tantalum triselenide (TaSe<sub>3</sub>) [P2<sub>1</sub>/m] by r2SCAN+rVV10 -> mean atomic volume 22 Å³/atom
Ni(NO<sub>3</sub>)<sub>3</sub> [Ima2], neutral vacant N site (VN), site 4b at 0.25 0.0 0.0, N-rich by r2SCAN+U -> ΔE<sub>f</sub> 1.8 eV